Formula & Symmetry & System & Method & Remark & Result & lab value \\
\hline
CoLiSe2 & R-3m & - & PBEsol & - & G_H 33.41 GPa; Young's modulus E in the Hill approximation 85.24 GPa; c11 154.7 GPa; c12 49.90 GPa; c13 34.98 GPa & - \\
ordered Sc0.75In0.25N & Pm-3m & - & PBEsol & - & theoretical density 5.482 g/cm3; ⟨d_NN⟩ 2.262 Å; cell length a 4.524 Å; mean interatomic distance between scandium and its 6 nearest neighbouring atoms 2.262 Å; mean interatomic distance between indium and its 6 nearest neighbouring atoms 2.262 Å & - \\
perovskite-type Rh3YB & Pm-3m & - & PBEsol & - & bulk modulus B 203 GPa & - \\
ordered AlAs0.5Sb0.5 & P-4m2 & external pressure of 1 GPa & PBE0 & - & calculated electronic band gap 2.0 eV & - \\
Ag2In & R-3m & - & r²SCAN & - & V/N 19 Å3/atom & - \\
Ga3AlP4 & P-4m2 & - & PBE & - & V/N 21 Å3/atom & - \\
β-silicon carbide & - & external pressure of 15 GPa & AM05 & - & calculated electronic band gap 1.2 eV & SiC (3C, F-43m) at ambient pressure: band gap 2.36 eV (approximate) \\
MoHfC2 & P-4m2 & - & vdW-DF-cx & - & density of states N(E) averaged over approximately E_F ± 0.2 eV 0.504 states/eV per atom; ⟨v_F⟩ 3.882 10⁵ m/s & - \\
SbB3N4 & P-43m & - & PBEsol & - & formation energy 0.2 eV/atom & - \\
ZnCSe3 & R-3c & - & MACE-MPA-0+D3(BJ) (machine-learned potential) & without LO-TO splitting & highest Γ-point phonon frequency 680 cm-1 & - \\
CaMg2N2 & P-3m1 & -2.4% biaxial strain in the (0001) plane, other dimensions held & PBEsol & - & ⟨d_NN⟩ 2.163 Å; shortest bond length from Ca to its first coordination sphere 2.542 Å; maximum distance from Ca to its first-shell neighbors 2.542 Å & - \\
fluorite-type Ga2Pt & - & -2% isotropic strain within the (110) plane & PBEsol & - & dimensionless electron–phonon coupling λ_el-ph 0.688; electronic mean free path ℓ at 300 K 7.544 nm & - \\